Nb5Pd (Cmmm), +2% biaxial strain in the (010) plane, other dimensions held by PET-OMat-S (machine-learned potential) → energy relative to the unstrained cell 15.86 meV/atom, mean in-plane stress, positive in tension 6.882 GPa
ScSbSe3 (P21/m), -2% uniaxial strain along [100] by optB86b-vdW → computed smallest direct gap 0.862 eV
CoPtW2P4 (P-3m1) by DFT-r2SCAN → computed band gap 0.00 eV
Ga2Te3 (I4_1md), -1.5% biaxial strain parallel to (001) by DFT-HSE06 → computed band gap 1.63 eV [measured: unstrained Ga2Te3 (defect zincblende, F-43m): band gap = 1.35 eV]
α-LiAlO2 (R-3m) by HSE06@PBE → computed band gap 8.32 eV
Ta2MoWN4 (Amm2) by DFT-PBEsol → energy of formation -0.87 eV per atom
AlBP2 (P-4m2), at 8 GPa by DFT-PBEsol → volume 14.7 Å³ per atom
Ag2AlBTe3Se (P1) by DFT-PBEsol → bulk modulus 58 GPa
CaTaNbO6 (Cm) by r2SCAN+rVV10 (remark: doubtful) → hole mass (harmonic mean over directions) 1.459 m_e
Nb2GaP (R-3m) by DFT-r2SCAN → energy of formation -0.50 eV per atom
Nb2W3C2N3 (P3m1) by PBEsol+SOC → density of states within about 0.2 eV of the Fermi level 0.213 states/eV per atom
NiAs-type PtSn, +0.75% biaxial strain parallel to (0001) by SG4 → density of states within about 0.2 eV of the Fermi level 0.364 states/eV per atom, mean Fermi velocity 9.893 10⁵ m/s, energy relative to the unstrained cell 2.082 meV/atom, mean in-plane stress, positive in tension 2.050 GPa
Pb4SSe2Te (R3m) by PET-OMAD-S (machine-learned potential) → lowest optical phonon at the zone centre (negative if imaginary) 35.19 cm⁻¹
Mg4ZnSe5 (R3m), uniaxial [1-100] strain of +3%, laterally clamped by DFT-HSE06 → mean distance to the nearest neighbour 2.562 Å, shortest distance from Mg to its first shell of neighbours 2.582 Å, longest distance from Mg to its first shell of neighbours 2.604 Å
Cd8S5Te3 (P3m1) by PET-MAD-S 1.6 (machine-learned potential) → energy of formation -0.70 eV per atom
Na2TiO3 (C2/c) by r2SCAN+D3(BJ) → lowest optical phonon at the zone centre (negative if imaginary) 153.7 cm⁻¹, mean electronic relative permittivity 3.072, long-wavelength refractive index (mean over directions) 1.753